First-principles data

According to GGA-PBEsol, a Sr dopant on an Al site (Sr_Al) in corundum (Al2O3) (net charge -1, off-centre Sr in the optimised geometry) has a distance from Sr to O (the 3 nearest O among the neighbors of Sr and of its starting site) of 2.13 Å, a stretching force constant between Sr and O (the 3 nearest O among the neighbors of Sr and of its starting site) of 13.8 eV/Å², a distance from Sr to O (the 4th to 6th nearest O among the neighbors of Sr and of its starting site) of 2.45 Å and a stretching force constant between Sr and O (the 4th to 6th nearest O among the neighbors of Sr and of its starting site) of 2.7 eV/Å².
According to GGA-PBEsol, a Sr dopant on a Mg site (Sr_Mg) in MgO (Fm-3m) (neutral charge state) has a distance from Sr to O (the 6 nearest O) of 2.27 Å and a stretching force constant between Sr and O (the 6 nearest O) of 7.0 eV/Å².